Simulation summary

With DFT (PBEsol), we obtain for MS2-LiB (space group P63/mmc, no. 194) a logarithmic mean energy of the phonons that couple of 44.4 meV, a London penetration depth without defects of 55 nm, a coherence length without defects of 298 nm, a spread of the superconducting gap over the Fermi surface of 202 % and a product of λ and the phonons' mean square energy of 2161 meV².